DFT results

r2SCAN predicts that O3 S1 Zn4 [I4̄2m, #121] has a lattice constant a of 4.782 Å, a lattice constant c of 9.379 Å, a density of 5.288 g/cm³, a mean distance to the nearest neighbour of 2.023 Å, a shortest distance from S to its first shell of neighbours of 2.270 Å and a longest distance from S to its first shell of neighbours of 2.270 Å.